Compound & Case & Functional & Remark & Result \\
\hline
free pair of neutral iron and tellurium atoms & lowest-energy state found, with respect to the isolated atoms & scalar-relativistic r2SCAN & not checked against measurements & potential energy of interaction with the atoms 0.3 Å apart 8463.0 eV; potential energy of interaction with the atoms 0.35 Å apart 5718.6 eV; potential energy of interaction with the atoms 0.4 Å apart 4001.1 eV; potential energy of interaction with the atoms 0.45 Å apart 2887.7 eV; potential energy of interaction with the atoms 0.5 Å apart 2081.2 eV; potential energy of interaction with the atoms 0.6 Å apart 1111.8 eV \\
free pair of neutral helium and scandium atoms & lowest-energy state found, with respect to the isolated atoms & scalar-relativistic r2SCAN & not checked against measurements & potential energy of interaction with the atoms 0.6 Å apart 78.86 eV; potential energy of interaction with the atoms 0.7 Å apart 51.03 eV; potential energy of interaction with the atoms 0.8 Å apart 34.40 eV; potential energy of interaction with the atoms 0.9 Å apart 23.41 eV; potential energy of interaction with the atoms 1 Å apart 15.85 eV; potential energy of interaction with the atoms 1.1 Å apart 10.61 eV \\
free pair of neutral beryllium and yttrium atoms & lowest-energy state found, with respect to the isolated atoms & scalar-relativistic PBE0 & not checked against measurements & potential energy of interaction with the atoms 1.4 Å apart 7.898 eV; potential energy of interaction with the atoms 1.5 Å apart 5.692 eV; potential energy of interaction with the atoms 1.6 Å apart 4.146 eV; potential energy of interaction with the atoms 1.8 Å apart 2.057 eV; potential energy of interaction with the atoms 2 Å apart 0.583 eV; potential energy of interaction with the atoms 2.2 Å apart -0.241 eV \\
an isolated pair of neutral Fe and Ru atoms & lowest electronic state found, relative to the separate atoms & scalar-relativistic CCSD(T) & not checked against measurements & potential energy of interaction with the atoms 1.5 Å apart 4.886 eV \\
free pair of neutral beryllium and neon atoms & lowest-energy state found, with respect to the isolated atoms & scalar-relativistic CCSD(T) & not checked against measurements & potential energy of interaction with the atoms 0.05 Å apart 8352.6 eV; potential energy of interaction with the atoms 0.07 Å apart 5366.1 eV; potential energy of interaction with the atoms 0.1 Å apart 3236.1 eV; potential energy of interaction with the atoms 0.125 Å apart 2290.1 eV; potential energy of interaction with the atoms 0.15 Å apart 1687.7 eV; potential energy of interaction with the atoms 0.2 Å apart 995.4 eV \\
free pair of neutral beryllium and carbon atoms & lowest-energy state found, with respect to the isolated atoms & scalar-relativistic Hartree-Fock & not checked against measurements & potential energy of interaction with the atoms 1.2 Å apart 1.406 eV; potential energy of interaction with the atoms 1.3 Å apart -0.509 eV; potential energy of interaction with the atoms 1.4 Å apart -1.597 eV \\
free pair of neutral argon and xenon atoms & lowest-energy state found, with respect to the isolated atoms & scalar-relativistic ωB97M-V & the same calculation in r2SCAN missed its lab check on noble gases' repulsion below 80 eV & potential energy of interaction with the atoms 0.25 Å apart 10015.9 eV; potential energy of interaction with the atoms 0.3 Å apart 6598.4 eV; potential energy of interaction with the atoms 0.35 Å apart 4452.5 eV; potential energy of interaction with the atoms 0.4 Å apart 3132.5 eV; potential energy of interaction with the atoms 0.45 Å apart 2286.4 eV; potential energy of interaction with the atoms 0.5 Å apart 1721.4 eV \\
an isolated pair of neutral Cd and Hf atoms & lowest electronic state found, relative to the separate atoms & scalar-relativistic Hartree-Fock & not checked against measurements; lacks spin-orbit coupling, which matters here & potential energy of interaction with the atoms 1.8 Å apart 12.07 eV; potential energy of interaction with the atoms 2 Å apart 6.387 eV; potential energy of interaction with the atoms 2.2 Å apart 3.454 eV; potential energy of interaction with the atoms 2.4 Å apart 1.923 eV; potential energy of interaction with the atoms 2.6 Å apart 1.112 eV; potential energy of interaction with the atoms 2.8 Å apart 0.653 eV \\
free pair of neutral niobium and thallium atoms & lowest-energy state found, with respect to the isolated atoms & scalar-relativistic PBE0 & not checked against measurements; lacks spin-orbit coupling, which matters here & potential energy of interaction with the atoms 1.1 Å apart 181.4 eV; potential energy of interaction with the atoms 1.2 Å apart 120.0 eV; potential energy of interaction with the atoms 1.3 Å apart 80.68 eV; potential energy of interaction with the atoms 1.4 Å apart 54.46 eV; potential energy of interaction with the atoms 1.5 Å apart 36.80 eV; potential energy of interaction with the atoms 1.6 Å apart 24.80 eV \\
an isolated pair of neutral P and Cu atoms & lowest electronic state found, relative to the separate atoms & scalar-relativistic ωB97M-V & not checked against measurements & potential energy of interaction with the atoms 0.2 Å apart 8292.0 eV; potential energy of interaction with the atoms 0.25 Å apart 5197.8 eV; potential energy of interaction with the atoms 0.3 Å apart 3397.1 eV; potential energy of interaction with the atoms 0.35 Å apart 2289.2 eV; potential energy of interaction with the atoms 0.4 Å apart 1585.7 eV; potential energy of interaction with the atoms 0.45 Å apart 1135.0 eV \\
free pair of neutral cadmium and tantalum atoms & lowest-energy state found, with respect to the isolated atoms & scalar-relativistic MP2 & not checked against measurements; lacks spin-orbit coupling, which matters here & potential energy of interaction with the atoms 1.8 Å apart 9.376 eV; potential energy of interaction with the atoms 2 Å apart 4.180 eV; potential energy of interaction with the atoms 2.2 Å apart 1.738 eV; potential energy of interaction with the atoms 2.4 Å apart 0.621 eV; potential energy of interaction with the atoms 2.6 Å apart 0.180 eV; potential energy of interaction with the atoms 2.8 Å apart -0.020 eV \\
an isolated pair of neutral Xe and Au atoms & lowest electronic state found, relative to the separate atoms & scalar-relativistic PBE0 & not checked against measurements & potential energy of interaction with the atoms 1.5 Å apart 41.00 eV; potential energy of interaction with the atoms 1.6 Å apart 26.99 eV; potential energy of interaction with the atoms 1.8 Å apart 11.53 eV; potential energy of interaction with the atoms 2 Å apart 4.743 eV; potential energy of interaction with the atoms 2.2 Å apart 1.845 eV; potential energy of interaction with the atoms 2.4 Å apart 0.661 eV \\